Relaxed structures from a DFT study of SiMeCl3 adsorbed on Si(111), with one H on each top Si atom

They can include metastable forms and reference structures, such as a clean host or a free molecule. Learned potentials proposed many of the starting structures, and made any amorphous part.

A slab (CCl3H21Si55), relaxed in r2SCAN+rVV10 with the first 27 atoms held:
80
Lattice="11.531 0 0 -5.7655 9.9862 0 0 0 31" pbc="T T F"
H 1.922 1.11 5
H 5.766 1.11 5
H 9.609 1.11 5
H 0 4.438 5
H 3.844 4.438 5
H 7.687 4.438 5
H -1.922 7.767 5
H 1.922 7.767 5
H 5.766 7.767 5
Si 1.922 1.11 6.496
Si 5.766 1.11 6.496
Si 9.609 1.11 6.496
Si 0 4.438 6.496
Si 3.844 4.438 6.496
Si 7.687 4.438 6.496
Si -1.922 7.767 6.496
Si 1.922 7.767 6.496
Si 5.766 7.767 6.496
Si 0 0 7.28
Si 3.844 0 7.28
Si 7.687 0 7.28
Si -1.922 3.329 7.28
Si 1.922 3.329 7.28
Si 5.766 3.329 7.28
Si -3.844 6.657 7.28
Si 0 6.657 7.28
Si 3.844 6.657 7.28
Si 0 0 9.629
Si 3.845 0.001 9.631
Si 7.687 -0.001 9.629
Si -1.921 3.329 9.626
Si 1.924 3.329 9.629
Si 5.765 3.329 9.63
Si -3.844 6.657 9.629
Si 0.001 6.658 9.629
Si 3.844 6.657 9.63
Si 0 2.22 10.411
Si 3.845 2.219 10.421
Si 7.69 2.219 10.412
Si -1.92 5.546 10.411
Si 1.923 5.548 10.417
Si 5.766 5.548 10.417
Si -3.842 8.876 10.415
Si 0.001 8.876 10.421
Si 3.845 8.876 10.417
Si -0.002 2.22 12.761
Si 3.848 2.219 12.774
Si 7.69 2.219 12.761
Si -1.921 5.544 12.76
Si 1.924 5.548 12.769
Si 5.767 5.546 12.769
Si -3.843 8.876 12.767
Si 0.003 8.878 12.774
Si 3.844 8.876 12.769
Si 1.919 1.112 13.522
Si 5.773 1.112 13.53
Si 9.611 1.11 13.528
Si 0.002 4.438 13.528
Si 3.845 4.439 13.535
Si 7.69 4.436 13.528
Si -1.92 7.761 13.522
Si 1.925 7.765 13.535
Si 5.767 7.766 13.53
H 1.898 1.121 15.016
H 5.795 1.124 15.022
H 9.612 1.113 15.024
H -0.002 4.435 15.024
H 3.845 4.445 15.03
H 7.694 4.436 15.024
H -1.923 7.738 15.016
H 1.931 7.762 15.03
H 5.769 7.768 15.027
H -3.469 9.09 16.392
Cl 3.892 1.93 17.327
Cl -0.226 9.045 17.323
C -3.418 9.122 17.482
H -3.419 8.099 17.862
H -4.3 9.641 17.859
Si 3.871 0.009 18.022
Cl 3.984 0.07 20.056

A slab (CCl3H21Si55), relaxed in r2SCAN+rVV10 with the first 27 atoms held:
80
Lattice="11.531 0 0 -5.7655 9.9862 0 0 0 31" pbc="T T F"
H 1.922 1.11 5
H 5.766 1.11 5
H 9.609 1.11 5
H 0 4.438 5
H 3.844 4.438 5
H 7.687 4.438 5
H -1.922 7.767 5
H 1.922 7.767 5
H 5.766 7.767 5
Si 1.922 1.11 6.496
Si 5.766 1.11 6.496
Si 9.609 1.11 6.496
Si 0 4.438 6.496
Si 3.844 4.438 6.496
Si 7.687 4.438 6.496
Si -1.922 7.767 6.496
Si 1.922 7.767 6.496
Si 5.766 7.767 6.496
Si 0 0 7.28
Si 3.844 0 7.28
Si 7.687 0 7.28
Si -1.922 3.329 7.28
Si 1.922 3.329 7.28
Si 5.766 3.329 7.28
Si -3.844 6.657 7.28
Si 0 6.657 7.28
Si 3.844 6.657 7.28
Si -0.001 0 9.629
Si 3.845 -0.001 9.627
Si 7.687 -0.001 9.629
Si -1.922 3.328 9.629
Si 1.922 3.328 9.629
Si 5.766 3.33 9.63
Si 0 6.658 9.627
Si 3.845 6.656 9.63
Si 7.686 6.656 9.63
Si 0 2.219 10.417
Si 3.844 2.217 10.414
Si 7.687 2.218 10.416
Si -1.921 5.548 10.411
Si 1.921 5.548 10.414
Si 5.766 5.547 10.425
Si -3.842 8.876 10.411
Si 0 8.876 10.416
Si 3.843 8.876 10.416
Si 0 2.218 12.769
Si 3.844 2.217 12.763
Si 7.687 2.215 12.767
Si -1.919 5.547 12.761
Si 1.921 5.547 12.764
Si 5.763 5.545 12.782
Si -3.842 8.877 12.76
Si 0.002 8.876 12.768
Si 3.841 8.877 12.767
Si 1.924 1.108 13.528
Si 5.765 1.109 13.531
Si 9.61 1.108 13.531
Si 0.001 4.438 13.528
Si 3.836 4.432 13.529
Si 7.694 4.435 13.524
Si -1.922 7.765 13.525
Si 1.922 7.764 13.531
Si 5.767 7.772 13.524
H 1.926 1.104 15.024
H 5.764 1.105 15.027
H 9.609 1.107 15.027
H -0.001 4.442 15.024
H 3.809 4.416 15.019
H 7.72 4.427 15.019
H -1.929 7.761 15.022
H 1.918 7.766 15.027
H 5.774 7.799 15.018
H 7.289 6.429 16.441
Cl 5.686 3.595 17.309
Cl 4.03 6.462 17.302
C 7.215 6.39 17.529
H 8.092 5.873 17.921
H 7.203 7.411 17.915
Si 5.684 5.507 18.027
Cl 5.526 5.421 20.057

A slab (CCl3H21Si55), relaxed in r2SCAN+rVV10 with the first 27 atoms held:
80
Lattice="11.531 0 0 -5.7655 9.9862 0 0 0 31" pbc="T T F"
H 1.922 1.11 5
H 5.766 1.11 5
H 9.609 1.11 5
H 0 4.438 5
H 3.844 4.438 5
H 7.687 4.438 5
H -1.922 7.767 5
H 1.922 7.767 5
H 5.766 7.767 5
Si 1.922 1.11 6.496
Si 5.766 1.11 6.496
Si 9.609 1.11 6.496
Si 0 4.438 6.496
Si 3.844 4.438 6.496
Si 7.687 4.438 6.496
Si -1.922 7.767 6.496
Si 1.922 7.767 6.496
Si 5.766 7.767 6.496
Si 0 0 7.28
Si 3.844 0 7.28
Si 7.687 0 7.28
Si -1.922 3.329 7.28
Si 1.922 3.329 7.28
Si 5.766 3.329 7.28
Si -3.844 6.657 7.28
Si 0 6.657 7.28
Si 3.844 6.657 7.28
Si 0 0 9.63
Si 3.843 0 9.629
Si -1.921 3.329 9.629
Si 1.922 3.329 9.628
Si 5.764 3.33 9.628
Si -3.844 6.657 9.629
Si 0 6.657 9.629
Si 3.844 6.657 9.629
Si 1.922 9.985 9.629
Si 0.002 2.22 10.416
Si 3.844 2.219 10.417
Si 7.686 2.22 10.411
Si -1.921 5.548 10.416
Si 1.923 5.547 10.416
Si 5.766 5.548 10.417
Si -3.844 8.876 10.417
Si 0 8.876 10.416
Si 3.844 8.874 10.416
Si 0.004 2.221 12.768
Si 3.842 2.219 12.768
Si 7.685 2.22 12.76
Si -1.92 5.548 12.768
Si 1.922 5.547 12.767
Si 5.765 5.549 12.769
Si -3.844 8.876 12.768
Si 0.001 8.874 12.767
Si 3.844 8.871 12.768
Si 1.923 1.108 13.534
Si 5.766 1.108 13.526
Si 9.609 1.109 13.507
Si 0.001 4.439 13.533
Si 3.844 4.438 13.531
Si 7.689 4.438 13.526
Si -1.922 7.767 13.531
Si 1.922 7.765 13.533
Si 5.767 7.767 13.535
H 1.926 1.107 15.03
H 5.768 1.108 15.023
H 9.606 1.112 14.997
H 0.002 4.444 15.028
H 3.844 4.437 15.027
H 7.69 4.435 15.023
H -1.92 7.766 15.027
H 1.916 7.762 15.028
H 5.77 7.765 15.03
H 7.919 2.066 16.472
Cl -0.366 2.109 17.401
Cl 3.753 9.22 17.384
C 7.973 2.027 17.561
H 7.092 1.506 17.938
H 7.973 3.046 17.95
Si 9.499 1.151 18.092
Cl 9.61 1.075 20.126

A slab (CCl3H21Si55), relaxed in r2SCAN+rVV10 with the first 27 atoms held:
80
Lattice="11.531 0 0 -5.7655 9.9862 0 0 0 31" pbc="T T F"
H 1.922 1.11 5
H 5.766 1.11 5
H 9.609 1.11 5
H 0 4.438 5
H 3.844 4.438 5
H 7.687 4.438 5
H -1.922 7.767 5
H 1.922 7.767 5
H 5.766 7.767 5
Si 1.922 1.11 6.496
Si 5.766 1.11 6.496
Si 9.609 1.11 6.496
Si 0 4.438 6.496
Si 3.844 4.438 6.496
Si 7.687 4.438 6.496
Si -1.922 7.767 6.496
Si 1.922 7.767 6.496
Si 5.766 7.767 6.496
Si 0 0 7.28
Si 3.844 0 7.28
Si 7.687 0 7.28
Si -1.922 3.329 7.28
Si 1.922 3.329 7.28
Si 5.766 3.329 7.28
Si -3.844 6.657 7.28
Si 0 6.657 7.28
Si 3.844 6.657 7.28
Si 0 0 9.63
Si 3.844 0 9.629
Si -1.921 3.329 9.629
Si 1.922 3.329 9.629
Si 5.764 3.329 9.628
Si -3.843 6.657 9.629
Si 0 6.657 9.629
Si 3.845 6.657 9.628
Si 1.923 9.985 9.629
Si 0.002 2.22 10.417
Si 3.844 2.219 10.416
Si 7.686 2.22 10.41
Si -1.921 5.548 10.416
Si 1.923 5.548 10.416
Si 5.767 5.547 10.417
Si -3.843 8.876 10.417
Si 0.001 8.876 10.416
Si 3.845 8.874 10.416
Si 0.004 2.222 12.768
Si 3.841 2.219 12.768
Si 7.685 2.22 12.759
Si -1.92 5.548 12.768
Si 1.923 5.549 12.768
Si 5.766 5.548 12.768
Si -3.843 8.877 12.768
Si 0.001 8.874 12.767
Si 3.845 8.872 12.768
Si 1.922 1.107 13.535
Si 5.765 1.108 13.525
Si 9.609 1.109 13.507
Si 0.002 4.441 13.532
Si 3.845 4.438 13.531
Si 7.689 4.437 13.528
Si -1.921 7.767 13.531
Si 1.923 7.766 13.533
Si 5.769 7.765 13.533
H 1.924 1.106 15.03
H 5.767 1.108 15.021
H 9.605 1.111 14.997
H 0.004 4.449 15.027
H 3.845 4.437 15.027
H 7.691 4.431 15.024
H -1.92 7.766 15.026
H 1.92 7.766 15.028
H 5.773 7.761 15.028
H 7.87 1.9 16.497
Cl -0.427 2.275 17.38
Cl 4.002 9.231 17.387
C 7.941 1.864 17.586
H 7.123 1.253 17.97
H 7.84 2.877 17.977
Si 9.556 1.15 18.095
Cl 9.704 1.089 20.127
